orthorhombic cesium rubidium tin phosphide (CsRbSn2P2) (Pmc2_1), (011) face; r2SCAN meta-GGA (remark: perhaps lowered by a distortion); surface energy 0.26 J m⁻²
tetragonal intermetallic Pd4Pt2Au3Bi (P4mm), (112) face; r2SCAN+rVV10; surface energy 1.63 J m⁻²
CaAu3Ga4 (P4/mmm), (112) surface; r2SCAN+rVV10; surface energy 0.99 J m⁻²
LaSmAl2O6 (Pmn21), (211) surface; r2SCAN meta-GGA; surface energy 1.55 J m⁻²
triclinic lanthanum thorium germanide (La5Th3Ge6) (P1), (1-21) face; r2SCAN meta-GGA; surface energy 1.05 J m⁻²
monoclinic sodium aluminum selenide (NaAlSe2) (Cc), (010) face; r2SCAN meta-GGA; surface energy 0.61 J m⁻²
orthorhombic Mo3Ge2Si4 (Immm), (021) face; r2SCAN meta-GGA; surface energy 2.09 J m⁻²
tetragonal intermetallic Mg5Rh4Hg2 (P4/mmm), (001) face, another termination; r2SCAN meta-GGA; surface energy 0.42 J m⁻²
monoclinic BePt4Ge2Si (P2_1), (20-1) face; DFT (PBEsol); surface energy 1.45 J m⁻²
tetragonal Ge2SiO6 (P4_2/mnm), (210) face; r2SCAN meta-GGA; surface energy 1.47 J m⁻²
cubic Sr3AsI3 (I4_132), (210) face; r2SCAN meta-GGA; surface energy 0.35 J m⁻²
Li4Ta3Mo4Re3N16 (Amm2), (210) surface; r2SCAN meta-GGA; surface energy 2.23 J m⁻²
tetragonal Be2LiBO4 (I-4), (102) face; r2SCAN meta-GGA; surface energy 1.12 J m⁻²
hexagonal intermetallic Ta3IrAl2 (P6/mmm), (0001) face; r2SCAN meta-GGA; surface energy 2.53 J m⁻²
tetragonal magnesium zinc hafnium sulfide (MgZnHfS4) (P4_122), (210) face; r2SCAN+rVV10; surface energy 0.87 J m⁻²
NdYB2N4 (P1), (111) surface; r2SCAN meta-GGA; surface energy 1.51 J m⁻²
hexagonal scandium zirconium nitride (Sc3ZrN) (P6_3/mmc), (0001) face; r2SCAN meta-GGA; surface energy 1.22 J m⁻²
Ge2Sb2O9 (C2/c), (110) surface; r2SCAN meta-GGA; surface energy 0.99 J m⁻²
monoclinic actinium gallium nitride (Ac2GaN3) (C2/c), (101) face; r2SCAN meta-GGA; surface energy 1.03 J m⁻²
NbGaSi (Fdd2), (110) surface; r2SCAN meta-GGA; surface energy 1.80 J m⁻²
orthorhombic Ge2ON2 (Cmc2_1), (001) face; r2SCAN+rVV10 (remark: may be polar); surface energy 2.09 J m⁻²
tetragonal potassium manganese selenide (KMnSe2) (I-4m2), (114) face; r2SCAN meta-GGA; surface energy 0.31 J m⁻²
cubic intermetallic ScCuSn (F-43m), (110) face; r2SCAN meta-GGA; surface energy 1.59 J m⁻²
monoclinic W3TaTi22Sc7N33 (Cm), (31-1) face; r2SCAN meta-GGA; surface energy 2.10 J m⁻²